Computed values

Ga5P4Sb (space group Cm), on the lattice of Ga5As4Sb | r2SCAN | nearest-neighbor distance averaged over all atoms: 2.454 angstrom | avg. NN distance at the P site (4 neighbors): 2.456 angstrom
Al2Zn2Sr (space group Fmmm, orthorhombic) | BLYP | volume per atom: 22.0 Å³ per atom
AgNi3 (space group C2/m, monoclinic) | optB88-vdW | magnetic moment: 0.41 μB/atom
tetragonal CdAg2I4 (space group I-42m, tetragonal), under biaxial strain of -1.2% in the (100) plane | OFR2 | computed bandgap energy: 1.87 eV
double perovskite TaLa2NaO6, under biaxial strain of -2.4% in the (010) plane | HSE06 | computed bandgap energy: 5.61 eV
Rb2AuCl (space group Fm-3m), on the lattice of Cs2AuCl | LDA | computed minimum vertical band gap: 3.301 eV
ordered Zr0.75Ti0.25S2 (space group R-3m, rhombohedral), under an applied pressure of 8 GPa | PET-OMAD-S+D3(BJ) (machine-learned potential) | min. optical phonon freq. at Γ (imag. as negative): 51.49 cm⁻¹
ordered Mg0.25Hg0.25Zn0.5Se (space group I-42m, tetragonal) | SevenNet-0 (machine-learned potential) | formation energy from the elements: -0.71 eV/atom